DFT results

[r2SCAN on r2SCAN+rVV10 geometries] β-Si₃N₄(0001) (6.0 NH₂/nm², 6.0 NH/nm²), adsorbed product of the step N-H* + Zr(NEtMe)4 → N-Zr(NEtMe)3* + HNEtMe, adsorbed at a surface density of 0.67 × 10¹⁴ per cm² (remark: the product may have lower forms): shift of the vacuum level by the adsorbate (relative to the adsorbate-free surface) = 0.52 eV